Computed values

We ran r2SCAN+U on rhombohedral double perovskite CrO<sub>6</sub>OsSr<sub>2</sub> (at 600 K) and found that its cubic force at classical thermal amplitudes (% of harmonic) is 21, its 4ph percentage of the scattering rate of heat-carrying modes is 28 and its coherences' conductivity κ<sub>C</sub> as a percentage of total lattice thermal conductivity is 30.